Crystal & Case & Method & Result \\
\hline
transition state of the gas-phase protolysis Ru(CH3)Cp(CO)2 + N2H4 → Ru(NH2NH)(CH3)(CO)2 + CpH & on the singlet surface & ωB97X-D3(BJ) & H···C separation in the nascent bond 1.35 Å; H–C Mayer bond order (forming bond) 0.56 \\
TS of the protolysis Ta(CH$_3$)Cl$_4$(g) + HCl(g) → TaCl$_5$(g) + CH$_4$(g) & on the singlet surface & ωB97X-D3(BJ) & H···C separation in the nascent bond 1.59 Å; H–C Mayer bond order (forming bond) 0.20 \\
the transition state of the gas-phase protolysis Rh(MeCp)(chd) + HI → Rh(chd)I + MeCpH & singlet path; MeCpH: 1-methylcyclopentadiene, chd: 1,3-cyclohexadiene & ωB97X-D3(BJ) & H···C separation in the nascent bond 1.36 Å; H–C Mayer bond order (forming bond) 0.45 \\
transition state for protolytic elimination of CH4 from Ti(CH3)Cl3 + (CH3)2NNH2 to form Ti(CH3N(CH3)NH)Cl3 in the gas phase & singlet path & ωB97X-D3(BJ) & H···C separation in the nascent bond 1.49 Å; H–C Mayer bond order (forming bond) 0.38 \\
the reactant complex of the gas-phase protolysis Al(C2H5)(CH3O)2 + CH3OH → Al(CH3O)3 + C2H6 & singlet & ωB97X-D3(BJ) & hydrogen–carbon distance for the bond that the reaction forms 3.68 Å; MBO(H–C) for the bond formed during the reaction 0.00 \\
prereaction complex for gas-phase formation of AlF$_3$ and CH$_4$ from Al(CH$_3$)F$_2$ and HF by protonolysis & spin-zero state & ωB97X-D3(BJ) & hydrogen–carbon distance for the bond that the reaction forms 3.61 Å; MBO(H–C) for the bond formed during the reaction 0.00 \\
transition state of the gas-phase protolysis Ni(CH2CHCH2)Cp + PH3 → Ni(PH2)Cp + CH3CHCH2 & S = 1 pathway & ωB97X-D3(BJ) & H···C separation in the nascent bond 1.46 Å; H–C Mayer bond order (forming bond) 0.44 \\
prereaction complex for gas-phase formation of Al(OH)$_2$Cl and CH$_4$ from Al(CH$_3$)(OH)Cl and H$_2$O by protonolysis & spin-zero state & ωB97X-D3(BJ) & hydrogen–carbon distance for the bond that the reaction forms 3.79 Å; MBO(H–C) for the bond formed during the reaction 0.00 \\
the transition state of the gas-phase protolysis Ga(CH3)F2 + HF → GaF3 + CH4 & singlet path & ωB97X-D3(BJ) & H···C separation in the nascent bond 1.42 Å; H–C Mayer bond order (forming bond) 0.42 \\
the transition state of the gas-phase protolysis In(CH3)3 + (CH3)3CNH2 → In((CH3)3CNH)(CH3)2 + CH4 & singlet path & ωB97X-D3(BJ) & H···C separation in the nascent bond 1.43 Å; H–C Mayer bond order (forming bond) 0.51 \\